Relaxed structures from a DFT study of these cases:
- an O vacancy with added F near the interface of Al2O3 on As-terminated In0.5Ga0.5As(001)
- an O vacancy near the interface of Al2O3 on As-terminated In0.5Ga0.5As(001)

They can include metastable forms and reference structures, such as a clean host or a free molecule. Learned potentials proposed many of the starting structures, and made any amorphous part.

A periodic cell (Al58As56FGa24H4In24O80, charge +1), relaxed in r2SCAN:
247
Lattice="11.849 0 0 0 11.7451 0 -0.5169 -0.4714 31.2563" pbc="T T T"
As 0.919 0.713 0.233
As 4.138 4.691 0.207
As 7.969 2.066 0.274
As 8.121 7.736 0.254
As 10.643 4.805 0.4
H 5.248 5.709 0.421
As 0.664 6.476 0.513
As 3.467 9.328 0.632
As 9.61 9.69 0.645
In 11.8 2.733 1.575
In 5.793 8.709 1.559
Ga 2.644 11.439 1.609
In 5.726 2.907 1.703
Ga 8.534 -0.014 1.764
Ga 2.623 5.687 1.914
Ga 9.003 5.916 1.853
In 11.689 8.586 1.898
As 4.104 1.271 3.017
As 10.094 1.36 3.127
As 7.391 4.394 3.117
As 4.19 7.165 3.183
As 7.261 10.147 3.216
As 1.421 4.085 3.306
As 1.398 10.103 3.313
As 10.132 7.254 3.517
Ga 8.694 2.804 4.582
In 5.66 11.635 4.645
Ga 2.852 2.689 4.681
In 5.717 5.69 4.695
Ga 2.813 8.606 4.678
In 11.593 11.586 4.679
In 11.721 5.616 4.778
Ga 8.654 8.719 4.773
As 1.433 1.254 6.134
As 7.33 1.328 6.083
As 4.135 10.114 6.145
As 4.178 4.166 6.167
As 10.03 4.196 6.163
As 1.461 7.149 6.17
As 7.292 7.191 6.168
As 10.046 10.142 6.21
In 5.772 2.731 7.648
In 11.681 2.736 7.592
Ga 2.801 5.66 7.597
Ga 8.68 5.713 7.601
In 11.674 8.618 7.619
In 5.721 8.663 7.645
Ga 2.769 11.54 7.626
Ga 8.675 11.62 7.6
As 4.155 1.252 9.099
As 10.07 1.29 9.067
As 1.42 4.218 9.062
As 7.34 4.249 9.099
As 4.138 7.131 9.068
As 10.052 7.158 9.087
As 1.421 10.078 9.108
As 7.341 10.139 9.084
Ga 2.786 2.75 10.514
Ga 8.733 2.775 10.512
In 11.635 5.648 10.531
Ga 2.777 8.562 10.542
Ga 8.696 8.663 10.543
In 11.662 11.567 10.54
In 5.71 5.691 10.568
In 5.761 11.559 10.602
As 1.397 1.335 11.986
As 7.377 1.358 12.01
As 4.134 4.182 12.043
As 10.09 4.156 12.047
As 1.384 7.09 12.002
As 7.311 7.178 12.004
As 4.188 9.993 11.995
As 10.081 10.116 12.027
Ga 2.793 11.533 13.289
Ga 8.674 5.667 13.384
Ga 8.769 -0.068 13.459
In 5.797 2.785 13.533
Ga 2.693 5.59 13.48
In -0.191 8.58 13.458
In -0.15 2.739 13.596
In 5.755 8.58 13.595
As 4.155 1.187 14.783
As 1.423 10.163 14.767
As 4.019 7.022 14.947
As 9.978 7.089 14.858
As 7.433 10.217 14.87
As 7.362 4.328 15.041
As 10.136 1.289 15.129
As 1.405 4.181 15.172
Ga 2.857 8.807 16.234
Ga 8.8 8.733 16.295
In 5.655 11.479 16.348
Ga 2.728 2.37 16.397
Ga 8.741 2.869 16.487
In 5.655 5.698 16.535
In 11.524 5.747 16.476
In -0.121 11.407 16.543
As 0.765 7.934 17.496
As 6.59 7.976 17.507
H 8.439 0.26 17.742
As 2.112 0.399 17.715
As 7.349 1.308 17.775
As 4.576 3.349 17.788
As 4.634 9.566 17.83
As 10.636 9.409 17.924
As 9.998 4.513 18.265
Al 3.082 4.495 19.044
H 1.091 7.644 18.951
O 9.634 -0.212 19.745
O 1.47 4.691 19.719
O 6.892 5.972 19.817
Al 1.455 0.894 19.937
O -0.003 1.96 19.898
Al -0.125 3.75 19.85
Al 6.935 7.933 19.902
Al 8.642 5.764 19.974
O 6.933 9.715 20.149
O 4.633 0.507 20.205
Al 7.504 1.781 20.198
Al 4.515 2.182 20.432
O 3.837 5.389 20.394
O 8.774 7.547 20.396
Al 10.416 1.08 20.519
O 9.162 2.373 20.536
Al 8.351 10.719 20.519
F 2.598 2.202 20.55
O 6.184 2.891 20.632
Al 5.663 10.961 20.649
Al 5.501 5.862 20.871
O 7.185 0.231 21.019
Al 2.151 5.901 21.053
O 5.485 7.622 21.099
O 1.024 -0.185 21.2
O 2.644 7.584 21.417
O 11.206 3.862 21.588
O 8.768 5.014 21.603
O 0.418 6.405 21.59
Al 9.836 8.282 21.67
O -0.316 8.89 21.852
O 9.132 9.912 21.884
Al 9.333 3.371 22.022
Al 4.15 8.413 22.005
O 4.721 10.152 21.995
O 4.316 2.887 22.192
O 10.515 0.804 22.302
Al 6.125 3.377 22.395
O 6.231 5.195 22.381
Al 1.089 7.885 22.389
Al 0.607 10.401 22.373
O 2.04 4.818 22.487
O 7.775 2.635 22.65
Al 0.216 5.009 22.633
Al 2.773 3.317 22.924
Al 7.917 5.943 22.921
O 9.287 7.199 22.992
O 1.925 9.448 23.032
Al 9.719 10.895 23.229
Al 11.426 1.928 23.339
O 1.265 2.521 23.359
Al 4.78 11.055 23.577
O 5.868 0.832 23.717
O 10.103 3.071 23.679
O 4.117 7.79 23.706
O 11.389 10.739 23.821
O 8.457 0.073 24.01
Al 7.468 1.535 23.991
O 3.533 0.596 24.143
O 1.249 7.338 24.082
O 7.091 7.126 24.211
O 6.024 3.214 24.256
O -0.385 5.208 24.316
O 8.287 4.893 24.386
O 6.124 10.096 24.37
O 9.045 9.483 24.53
Al 4.668 1.954 24.561
Al 8.809 7.758 24.625
Al 2.586 8.621 24.559
O 3.305 3.337 24.66
Al 5.402 7.239 24.776
O 3.76 10.032 24.838
Al 9.948 4.365 24.912
O -0.029 1.411 24.999
Al 7.712 10.497 24.969
Al 6.654 4.64 25.098
Al 1.5 2.392 25.264
O 5.121 5.54 25.28
Al 0.814 6.145 25.322
Al -0.149 -0.276 25.396
Al 3.014 -0.262 25.692
O 7.887 1.721 25.796
Al 3.629 4.674 25.859
O 2.467 5.924 25.941
O 9.592 6.984 25.94
O 1.352 10.775 25.929
Al 5.318 9.898 25.992
O 2.478 1.339 26.315
O 4.977 1.983 26.33
O 0.985 3.695 26.271
O 5.327 8.141 26.307
O 2.246 8.47 26.316
O 9.861 3.497 26.448
O 10.307 0.069 26.478
Al 9.526 1.705 26.595
O 7.11 10.289 26.6
O 6.805 4.115 26.75
Al 6.587 2.353 26.826
O 0.299 6.754 26.905
O 4.409 11.143 26.891
Al 10.579 7.583 27.25
O 11.148 9.284 27.254
Al 1.142 9.583 27.342
O 3.525 3.883 27.476
Al 2.145 7.011 27.483
Al 3.502 2.064 27.596
Al 1.109 3.684 28.008
Al 5.211 7.652 28.041
Al 10.632 10.855 27.994
O 3.843 6.55 28.236
Al 9.699 3.733 28.315
Al 6.76 4.883 28.346
O 8.438 8.481 28.34
Al 7.705 10.036 28.261
O 9.387 1.955 28.364
O 6.597 6.619 28.409
O 0.475 11.16 28.366
O 6.92 2.058 28.485
O 1.863 2.157 28.649
O 11.358 4.13 28.695
O 8.469 4.943 28.749
O 1.688 5.329 28.708
O 1.777 8.473 28.658
O 9.06 11.133 28.731
Al 4.76 11.239 28.663
O 10.353 6.782 28.841
O 4.708 9.186 28.783
O 4.472 1.361 28.938
Al 3.631 4.926 29
O 6.559 11.19 29.016
Al 8.451 6.884 29.098
Al 8.012 0.817 29.24
O 5.438 4.134 29.228
O 2.982 11.061 29.197
Al 1.553 0.473 29.373
Al -0.081 5.758 29.366
Al 3.064 9.296 29.591
Al 5.675 2.394 29.751
H 9.529 9.425 30.475

A periodic cell (Al58As56FGa24H4In24O80, charge +1), relaxed in r2SCAN:
247
Lattice="11.849 0 0 0 11.7451 0 -0.5169 -0.4714 31.2563" pbc="T T T"
As 0.91 0.71 0.241
As 4.133 4.706 0.237
As 7.952 2.074 0.257
As 8.115 7.741 0.265
As 10.636 4.822 0.424
H 5.246 5.721 0.448
As 0.656 6.492 0.534
As 3.464 9.332 0.639
As 9.604 9.697 0.644
In 11.799 2.739 1.573
In 5.791 8.714 1.558
Ga 2.641 11.444 1.61
In 5.724 2.913 1.698
Ga 8.526 -0.005 1.753
Ga 2.616 5.704 1.928
Ga 8.997 5.926 1.871
In 11.681 8.603 1.906
As 4.105 1.276 3.014
As 10.087 1.368 3.12
As 7.387 4.396 3.119
As 4.191 7.177 3.189
As 7.261 10.155 3.213
As 1.419 4.089 3.307
As 1.4 10.11 3.317
As 10.131 7.267 3.526
Ga 8.693 2.81 4.578
In 5.663 11.643 4.638
Ga 2.855 2.694 4.674
In 5.719 5.698 4.692
Ga 2.816 8.616 4.679
In 11.592 11.598 4.669
In 11.723 5.622 4.775
Ga 8.653 8.731 4.772
As 1.438 1.258 6.124
As 7.335 1.331 6.08
As 4.143 10.122 6.141
As 4.184 4.169 6.157
As 10.034 4.2 6.157
As 1.469 7.152 6.166
As 7.297 7.197 6.163
As 10.053 10.151 6.203
In 5.779 2.74 7.638
In 11.69 2.741 7.579
Ga 2.813 5.662 7.586
Ga 8.689 5.72 7.59
In 11.683 8.625 7.604
In 5.731 8.67 7.637
Ga 2.777 11.548 7.613
Ga 8.686 11.626 7.591
As 1.437 4.218 9.047
As 4.163 1.258 9.087
As 10.084 1.292 9.055
As 7.351 4.255 9.086
As 4.154 7.132 9.056
As 10.066 7.163 9.073
As 1.433 10.083 9.091
As 7.358 10.14 9.074
Ga 2.797 2.75 10.504
Ga 8.747 2.781 10.489
In 11.658 5.653 10.504
Ga 2.794 8.57 10.517
Ga 8.716 8.665 10.532
In -0.17 11.57 10.525
In 5.731 5.7 10.558
In 5.782 11.571 10.577
As 1.406 1.336 11.981
As 7.401 1.361 11.992
As 4.158 4.178 12.022
As 10.115 4.158 12.012
As 1.401 7.102 11.973
As 7.342 7.178 11.997
As 4.212 10.002 11.96
As 10.104 10.119 12.017
Ga 2.822 11.533 13.259
Ga 8.792 -0.063 13.443
Ga 2.715 5.599 13.43
Ga 8.719 5.66 13.363
In -0.17 8.579 13.445
In 5.824 2.787 13.515
In -0.165 2.732 13.581
In 5.788 8.61 13.561
As 1.47 10.149 14.74
As 4.194 1.169 14.755
As 4.056 7.035 14.875
As 10.01 7.085 14.852
As 7.47 10.232 14.863
As 7.433 4.303 15.006
As 10.133 1.286 15.15
As 1.392 4.211 15.104
Ga 2.915 8.788 16.196
Ga 2.759 2.457 16.273
Ga 8.848 8.746 16.277
In 5.718 -0.241 16.358
In 5.756 5.764 16.404
Ga 8.74 2.851 16.543
In 11.55 5.75 16.486
In -0.081 11.393 16.489
As 0.818 7.931 17.476
As 6.659 7.978 17.488
As 2.197 0.447 17.622
As 4.531 3.6 17.561
As 4.692 9.535 17.781
As 7.27 1.41 17.911
As 10.699 9.414 17.907
H 8.284 0.293 18.049
As 10.033 4.499 18.279
H 1.146 7.646 18.931
Al 3.127 4.162 19.315
Al 4.937 2.012 19.483
O 9.674 -0.234 19.773
Al 1.328 0.682 19.777
O 1.486 4.614 19.787
O 6.899 5.961 19.825
O 4.745 0.377 19.893
O 0.049 1.924 19.928
Al -0.104 3.724 19.882
Al 6.947 7.911 19.895
Al 8.654 5.755 19.972
O 6.965 9.692 20.138
F 3.248 2.594 20.195
O 8.791 7.533 20.388
O 9.231 2.38 20.542
O 3.861 5.315 20.469
Al 8.374 10.703 20.528
Al 10.44 1.061 20.554
Al 7.525 1.847 20.608
O 6.046 2.869 20.623
Al 5.69 10.915 20.637
Al 5.505 5.848 20.882
Al 2.171 5.889 21.044
O 0.996 -0.295 21.128
O 7.193 0.18 21.079
O 5.491 7.614 21.098
O 2.649 7.577 21.405
O 11.212 3.849 21.62
O 8.767 5.008 21.607
O 0.424 6.385 21.581
Al 9.832 8.261 21.68
O -0.325 8.854 21.869
O 9.142 9.895 21.896
Al 9.377 3.394 22.021
Al 4.149 8.407 22.006
O 4.704 10.164 21.978
O 10.55 0.797 22.32
Al 6.001 3.353 22.399
O 6.228 5.161 22.385
Al 1.094 7.859 22.392
Al 0.578 10.366 22.385
O 7.708 2.534 22.456
O 2.06 4.853 22.523
Al 0.242 5.005 22.65
O 4.329 2.819 22.684
Al 7.906 5.928 22.929
O 9.255 7.2 23.001
O 1.91 9.429 23.039
Al 2.753 3.378 23.064
Al 9.692 10.855 23.273
Al 11.411 1.937 23.37
O 1.226 2.571 23.38
Al 4.76 11.051 23.589
O 5.864 0.794 23.731
O 10.033 3.039 23.693
O 4.106 7.777 23.704
O 11.374 10.72 23.837
O 8.436 0.093 23.992
Al 7.431 1.57 23.997
O 1.243 7.311 24.09
O 3.503 0.575 24.163
O 7.068 7.09 24.228
O 6.217 3.153 24.294
O -0.389 5.182 24.325
Al 4.63 1.991 24.431
O 8.307 4.892 24.384
O 6.1 10.062 24.363
O 9.004 9.495 24.533
Al 8.775 7.764 24.635
Al 2.569 8.611 24.574
O 3.163 3.364 24.817
Al 5.376 7.21 24.783
O 3.742 10.013 24.849
Al 9.947 4.351 24.931
O -0.034 1.412 25.015
Al 7.669 10.528 24.962
Al 6.683 4.645 25.118
Al 1.482 2.417 25.328
O 5.109 5.495 25.269
Al 0.803 6.13 25.347
Al -0.151 -0.276 25.406
Al 3.002 -0.261 25.703
O 7.883 1.685 25.814
Al 3.62 4.681 25.936
O 9.568 6.997 25.947
O 1.34 10.757 25.932
O 2.45 5.922 25.986
Al 5.295 9.875 25.991
O 4.929 2.021 26.265
O 0.902 3.693 26.338
O 5.304 8.113 26.313
O 2.226 8.458 26.331
O 2.428 1.312 26.363
O 10.3 0.066 26.484
O 9.836 3.488 26.465
Al 9.505 1.693 26.616
O 7.085 10.281 26.596
Al 6.546 2.347 26.783
O 6.803 4.116 26.768
O 0.272 6.751 26.917
O 4.403 11.137 26.89
Al 10.556 7.584 27.262
O 11.132 9.28 27.265
Al 1.126 9.578 27.349
O 3.503 3.883 27.538
Al 2.119 7.005 27.512
Al 3.49 2.063 27.585
Al 10.619 10.852 27.999
Al 1.08 3.681 28.064
Al 5.194 7.64 28.054
Al 9.681 3.725 28.331
O 3.827 6.541 28.263
O 8.415 8.474 28.342
Al 7.686 10.03 28.254
O 9.373 1.948 28.386
O 6.895 2.038 28.445
Al 6.75 4.871 28.367
O 6.581 6.608 28.425
O 0.462 11.156 28.375
O 1.847 2.16 28.686
O 11.328 4.129 28.746
O 1.658 5.338 28.744
O 1.758 8.472 28.674
O 9.04 11.127 28.724
Al 4.746 11.233 28.659
O 8.457 4.938 28.773
O 4.693 9.178 28.785
O 4.46 1.354 28.922
O 10.331 6.786 28.856
Al 3.612 4.925 29.046
O 6.542 11.179 29.019
Al 8.432 6.882 29.109
Al 7.99 0.812 29.223
O 2.971 11.058 29.203
O 5.435 4.123 29.257
Al 1.543 0.472 29.377
Al -0.11 5.763 29.395
Al 3.051 9.295 29.597
Al 5.673 2.376 29.728
H 9.525 9.424 30.474

A periodic cell (Al58As56FGa24H4In24O80, net moment 1 μB), relaxed in r2SCAN:
247
Lattice="11.849 0 0 0 11.7451 0 -0.5169 -0.4714 31.2563" pbc="T T T"
As 0.913 0.701 0.221
As 4.117 4.687 0.215
As 7.959 2.067 0.272
As 8.1 7.717 0.251
As 10.598 4.762 0.401
H 5.228 5.693 0.471
As 0.617 6.444 0.528
As 3.453 9.311 0.624
As 9.588 9.67 0.644
In 11.771 2.7 1.575
In 5.771 8.681 1.558
Ga 2.62 11.413 1.608
In 5.7 2.876 1.682
Ga 8.514 11.707 1.746
Ga 8.966 5.881 1.849
Ga 2.588 5.664 1.91
In 11.654 8.556 1.904
As 4.081 1.242 3.006
As 10.067 1.324 3.119
As 7.353 4.359 3.108
As 4.161 7.136 3.174
As 7.242 10.12 3.205
As 1.395 4.053 3.297
As 1.371 10.072 3.303
As 10.096 7.217 3.513
Ga 8.661 2.765 4.564
In 5.632 11.597 4.631
Ga 2.822 2.652 4.671
In 5.681 5.654 4.686
Ga 2.785 8.573 4.667
In 11.563 11.548 4.672
In 11.687 5.575 4.77
Ga 8.619 8.68 4.769
As 1.405 1.214 6.119
As 7.303 1.288 6.065
As 9.999 4.143 6.14
As 1.435 7.109 6.149
As 4.109 10.075 6.126
As 4.148 4.125 6.153
As 7.26 7.149 6.156
As 10.019 10.099 6.197
In 5.741 2.685 7.634
In 11.648 2.69 7.579
Ga 2.768 5.617 7.583
Ga 8.651 5.656 7.576
In 5.689 8.621 7.632
In 11.646 8.567 7.604
Ga 2.744 11.496 7.606
Ga 8.646 11.577 7.586
As 1.385 4.176 9.04
As 4.111 7.083 9.049
As 10.03 7.085 9.049
As 4.124 1.205 9.076
As 10.043 1.238 9.052
As 7.31 4.2 9.078
As 1.398 10.029 9.08
As 7.316 10.092 9.06
Ga 2.751 2.703 10.488
Ga 8.701 2.724 10.495
In 11.605 5.595 10.525
Ga 2.748 8.513 10.524
Ga 8.679 8.59 10.495
In 11.639 11.507 10.521
In 5.678 5.637 10.555
In 5.74 11.518 10.577
As 1.366 1.286 11.959
As 7.355 1.301 11.991
As 4.097 4.124 12.014
As 10.058 4.098 12.029
As 1.357 7.045 11.987
As 7.29 7.127 11.969
As 4.164 9.951 11.96
As 10.068 10.014 11.969
Ga 2.772 11.49 13.261
Ga 8.785 -0.156 13.385
Ga 8.634 5.609 13.364
In 5.777 2.748 13.507
Ga 2.663 5.532 13.456
In -0.208 8.532 13.462
In -0.208 2.651 13.587
In 5.729 8.532 13.555
As 4.144 1.135 14.752
As 9.962 7.018 14.842
As 1.418 10.126 14.755
As 7.436 10.15 14.811
As 3.991 6.989 14.902
As 7.344 4.267 15.007
As 10.091 1.155 15.084
As 1.35 4.126 15.127
Ga 2.865 8.771 16.209
Ga 2.691 2.334 16.331
Ga 8.799 8.682 16.261
In 5.692 11.433 16.288
In 5.69 5.723 16.444
Ga 8.872 2.894 16.464
In 11.52 5.709 16.491
In -0.116 11.373 16.529
As 0.765 7.91 17.469
As 6.608 7.953 17.505
As 2.102 0.414 17.733
As 7.285 1.393 17.726
As 4.393 3.571 17.656
As 4.649 9.532 17.787
As 10.628 9.37 17.888
H 8.211 0.287 18.169
As 10.031 4.584 18.371
H 1.079 7.604 18.922
Al 5.394 1.954 19.215
Al 3.1 3.979 19.541
O 9.692 -0.173 19.777
O 1.501 4.682 19.84
O 4.791 0.49 19.878
Al -0.111 3.833 19.926
O 6.934 6.004 19.872
Al 6.951 7.951 19.908
Al 1.55 1.003 19.974
O 0.069 2.037 19.955
Al 8.701 5.832 20.012
O 6.971 9.742 20.124
O 8.785 7.613 20.435
Al 10.511 1.106 20.536
F 2.676 2.445 20.48
Al 8.399 10.733 20.515
O 9.284 2.422 20.587
O 6.161 2.891 20.602
O 3.892 5.229 20.579
Al 5.696 10.977 20.607
Al 7.62 1.88 20.765
Al 5.525 5.872 20.907
O 7.224 0.212 21.086
Al 2.192 5.925 21.06
O 5.486 7.644 21.099
O 1.118 -0.089 21.239
O 2.675 7.613 21.394
O 8.799 5.061 21.647
O 0.438 6.456 21.606
O 11.244 3.907 21.689
Al 9.873 8.333 21.69
O -0.275 8.957 21.846
O 9.168 9.96 21.903
Al 4.16 8.463 21.998
O 4.724 10.222 21.963
Al 9.436 3.463 22.052
O 10.573 0.834 22.324
Al 6.03 3.397 22.385
O 6.263 5.2 22.413
Al 1.12 7.934 22.378
Al 0.653 10.469 22.381
O 7.754 2.582 22.503
O 2.067 4.915 22.57
O 4.361 2.874 22.662
Al 0.259 5.091 22.686
Al 7.945 5.987 22.948
Al 2.776 3.42 23.047
O 9.317 7.255 23.017
O 1.97 9.485 23.016
Al 9.747 10.953 23.246
Al 11.447 1.983 23.37
O 1.266 2.6 23.399
Al 4.795 11.104 23.576
O 5.897 0.845 23.73
O 10.062 3.077 23.729
O 4.133 7.829 23.7
O 11.422 10.773 23.836
O 8.475 0.152 24.002
Al 7.456 1.62 24.034
O 1.255 7.393 24.089
O 3.538 0.624 24.16
O 7.108 7.16 24.219
O 6.238 3.194 24.3
Al 4.658 2.044 24.428
O 8.334 4.947 24.411
O -0.373 5.247 24.359
O 6.138 10.115 24.352
O 9.056 9.554 24.536
Al 8.823 7.827 24.638
Al 2.604 8.667 24.566
O 3.208 3.405 24.807
Al 5.412 7.263 24.771
O 3.78 10.064 24.842
Al 7.713 10.571 24.95
O -0.01 1.457 25.022
Al 9.973 4.395 24.959
Al 6.704 4.684 25.12
Al 1.514 2.454 25.322
O 5.138 5.55 25.266
Al 0.824 6.214 25.348
Al -0.121 -0.23 25.409
Al 3.038 -0.214 25.696
O 7.908 1.727 25.841
Al 3.642 4.73 25.923
O 1.376 10.798 25.924
O 2.468 5.969 25.977
O 9.595 7.057 25.96
Al 5.334 9.926 25.979
O 4.96 2.054 26.268
O 0.938 3.721 26.343
O 5.336 8.165 26.304
O 2.264 8.504 26.325
O 2.46 1.353 26.362
O 10.335 0.113 26.496
O 9.86 3.532 26.491
Al 9.538 1.738 26.631
O 7.123 10.323 26.585
Al 6.569 2.388 26.805
O 6.815 4.156 26.772
O 0.301 6.81 26.93
O 4.434 11.175 26.889
Al 10.578 7.641 27.275
O 11.164 9.331 27.275
Al 1.161 9.625 27.344
O 3.536 3.929 27.527
Al 2.153 7.054 27.508
Al 3.523 2.108 27.579
Al 5.223 7.686 28.042
Al 10.658 10.903 28.01
Al 1.111 3.717 28.064
Al 7.723 10.072 28.244
O 3.856 6.585 28.254
O 8.447 8.513 28.342
O 9.403 1.981 28.404
Al 9.707 3.76 28.365
Al 6.772 4.914 28.366
O 6.608 6.651 28.404
O 0.508 11.204 28.364
O 6.925 2.094 28.469
O 1.883 2.201 28.692
O 11.362 4.17 28.746
O 1.69 5.383 28.736
O 1.792 8.52 28.667
O 9.074 11.164 28.731
Al 4.779 11.275 28.655
O 8.479 4.983 28.767
O 4.725 9.219 28.785
O 4.493 1.397 28.915
O 10.358 6.826 28.86
Al 3.639 4.967 29.039
O 6.575 11.221 29.004
Al 8.453 6.916 29.102
Al 8.015 0.848 29.233
O 3.012 11.099 29.218
O 5.457 4.175 29.263
Al 1.581 0.512 29.382
Al -0.073 5.808 29.377
Al 3.085 9.332 29.6
Al 5.689 2.425 29.745
H 9.516 9.405 30.477

A periodic cell (Al58As56FGa24H4In24O80, net moment 1 μB), relaxed in r2SCAN:
247
Lattice="11.849 0 0 0 11.7451 0 -0.5169 -0.4714 31.2563" pbc="T T T"
As 0.926 0.748 0.246
As 7.969 2.081 0.204
As 4.174 4.758 0.231
As 8.14 7.775 0.265
As 10.752 4.968 0.441
H 5.283 5.791 0.356
As 0.777 6.635 0.539
As 3.499 9.401 0.65
As 9.637 9.733 0.631
In 0.016 2.826 1.547
In 5.836 8.781 1.552
Ga 2.695 11.529 1.603
Ga 8.569 0.062 1.727
In 5.78 3.009 1.68
Ga 2.698 5.793 1.937
Ga 9.056 6.021 1.879
In 11.731 8.709 1.923
As 4.163 1.371 3.006
As 10.137 1.458 3.09
As 7.454 4.479 3.109
As 4.256 7.268 3.203
As 7.306 10.239 3.201
As 1.477 4.179 3.298
As 1.459 10.215 3.327
As 10.189 7.36 3.536
In 5.72 -0.004 4.635
Ga 8.758 2.9 4.573
In 11.651 -0.026 4.668
Ga 2.916 2.797 4.673
In 5.797 5.794 4.696
Ga 2.876 8.719 4.689
In -0.062 5.714 4.779
Ga 8.709 8.838 4.774
As 1.489 1.381 6.132
As 7.387 1.441 6.074
As 4.198 10.235 6.149
As 4.24 4.282 6.156
As 10.087 4.303 6.159
As 1.522 7.261 6.167
As 7.354 7.312 6.17
As 10.105 10.272 6.197
Ga 2.833 -0.07 7.623
Ga 8.74 0.003 7.598
In -0.102 2.866 7.604
In 5.839 2.861 7.641
Ga 2.873 5.784 7.594
Ga 8.746 5.837 7.599
In -0.112 8.748 7.604
In 5.79 8.79 7.654
As 4.215 1.399 9.092
As 10.128 1.419 9.068
As 1.488 4.36 9.063
As 7.4 4.381 9.092
As 4.201 7.261 9.067
As 10.117 7.295 9.073
As 1.477 10.216 9.091
As 7.41 10.276 9.085
In -0.125 -0.045 10.544
Ga 2.854 2.898 10.525
Ga 8.796 2.917 10.514
In -0.139 5.808 10.527
Ga 2.838 8.711 10.528
Ga 8.775 8.803 10.547
In 5.837 -0.023 10.591
In 5.78 5.829 10.576
As 1.454 1.477 11.979
As 7.445 1.507 12.019
As 10.168 4.306 12.022
As 1.428 7.281 11.999
As 7.395 7.319 11.993
As 4.253 10.157 11.956
As 10.156 10.253 12.046
As 4.196 4.336 12.054
Ga 2.864 -0.064 13.275
Ga 8.769 5.813 13.379
Ga 8.846 0.083 13.476
Ga 2.742 5.782 13.459
In -0.113 8.758 13.533
In 5.843 8.769 13.546
In -0.096 2.886 13.59
In 5.871 2.944 13.557
As 4.198 1.336 14.764
As 1.521 10.362 14.824
As 10.045 7.239 14.893
As 4.08 7.269 14.862
As 7.494 10.374 14.874
As 7.446 4.514 15.012
As 10.214 1.435 15.146
As 1.443 4.373 15.115
In 5.701 -0.097 16.341
Ga 8.881 8.916 16.322
Ga 2.934 8.954 16.269
Ga 2.881 2.692 16.351
In 5.668 5.924 16.428
Ga 8.788 3.023 16.475
In -0.266 5.872 16.516
In 0.033 -0.104 16.624
As 4.752 3.724 17.53
As 0.848 8.066 17.498
As 6.682 8.099 17.511
H 8.48 0.394 17.706
As 7.382 1.442 17.735
As 2.253 0.766 17.822
As 10.752 9.583 17.939
As 4.757 9.713 17.854
As 10.066 4.536 18.261
H 1.194 7.794 18.949
Al 3.199 4.004 19.241
O 9.527 -0.284 19.763
O 1.521 4.451 19.753
O 6.883 5.905 19.785
O -0.089 1.844 19.904
Al -0.112 3.635 19.857
Al 6.907 7.845 19.909
Al 8.635 5.701 19.962
Al 1.403 0.851 20.08
Al 7.444 1.742 20.177
O 6.876 9.604 20.232
O 4.451 0.42 20.336
O 8.757 7.479 20.39
Al 10.344 0.984 20.541
O 9.108 2.303 20.52
O 3.854 5.199 20.472
Al 4.463 2.096 20.568
Al 8.254 10.651 20.55
Al 5.537 10.849 20.59
O 6.119 2.832 20.654
Al 5.491 5.737 20.846
O 7.058 0.172 20.928
Al 2.174 5.688 21.057
O 5.456 7.5 21.084
O 0.825 11.345 21.103
F 2.203 1.94 21.318
O 2.636 7.411 21.422
O 11.148 3.751 21.581
O 8.73 4.945 21.589
O 0.431 6.248 21.565
Al 9.778 8.2 21.684
O 11.48 8.731 21.893
O 9.096 9.841 21.889
Al 9.29 3.3 22.001
Al 4.124 8.277 21.997
O 4.661 10.024 21.988
O 10.404 0.742 22.342
O 4.321 2.696 22.36
Al 6.093 3.296 22.423
O 6.213 5.109 22.382
Al 1.075 7.729 22.362
Al 0.54 10.251 22.366
O 1.967 4.566 22.489
O 7.733 2.536 22.632
Al 0.183 4.875 22.621
Al 2.612 2.981 22.861
Al 7.864 5.866 22.907
O 9.224 7.118 22.996
O 1.879 9.324 23.007
Al 9.67 10.818 23.232
Al 11.246 1.827 23.464
O 1.09 2.319 23.558
Al 4.74 10.954 23.557
O 5.833 0.725 23.738
O 10.004 3.045 23.687
O 4.077 7.693 23.71
O 11.356 10.704 23.816
O 8.393 -0.031 24.001
Al 7.427 1.45 23.986
O 3.477 0.498 24.115
O 1.238 7.212 24.069
O 7.039 7.053 24.225
O 6.024 3.123 24.283
O 11.432 5.123 24.301
O 8.231 4.845 24.377
O 6.077 9.988 24.369
Al 4.605 1.891 24.484
Al 2.545 8.514 24.541
O 9.008 9.388 24.545
Al 8.756 7.664 24.634
O 3.196 3.21 24.653
Al 5.352 7.147 24.783
O 3.703 9.939 24.828
Al 9.888 4.361 24.91
Al 7.663 10.401 24.976
Al 6.616 4.574 25.095
O -0.377 1.395 25.223
O 5.071 5.443 25.265
Al 0.8 6.022 25.311
Al -0.257 -0.385 25.437
Al 1.377 2.329 25.355
Al 2.956 -0.345 25.662
O 7.919 1.663 25.754
Al 3.575 4.554 25.811
O 2.447 5.834 25.949
O 9.562 6.859 25.929
O 1.278 10.707 25.923
Al 5.261 9.808 25.983
O 2.392 1.241 26.318
O 4.936 1.9 26.287
O 0.906 3.655 26.327
O 5.273 8.049 26.314
O 2.187 8.391 26.303
O 9.822 3.477 26.426
O 10.164 -0.173 26.484
Al 9.636 1.614 26.471
O 7.049 10.205 26.606
Al 6.575 2.269 26.745
O 6.778 4.042 26.741
O 0.279 6.641 26.888
O 4.35 11.062 26.871
Al 10.571 7.447 27.235
O 11.12 9.148 27.279
Al 1.099 9.498 27.339
O 3.49 3.8 27.457
Al 2.102 6.927 27.475
Al 3.475 1.985 27.555
Al 5.168 7.564 28.046
Al 10.558 10.706 28.009
Al 1.05 3.612 28.059
Al 9.652 3.645 28.242
O 3.792 6.473 28.248
O 9.406 1.851 28.27
Al 6.724 4.785 28.343
O 8.364 8.405 28.348
Al 7.638 9.963 28.273
O 6.909 1.97 28.411
O 6.552 6.523 28.434
O 0.398 11.071 28.373
O 1.825 2.08 28.642
Al 4.714 11.169 28.638
O 11.291 4.028 28.738
O 1.749 8.396 28.656
O 8.429 4.838 28.769
O 1.638 5.221 28.758
O 10.305 6.686 28.838
O 4.668 9.107 28.776
O 9.011 11.029 28.781
O 4.437 1.283 28.91
Al 3.58 4.84 28.984
O 6.502 11.127 29.012
Al 8.407 6.808 29.097
Al 8.03 0.772 29.169
O 5.4 4.026 29.212
O 2.925 10.99 29.158
Al 1.501 0.4 29.343
Al -0.176 5.642 29.458
Al 3.028 9.233 29.579
Al 5.677 2.288 29.683
H 9.576 9.422 30.464
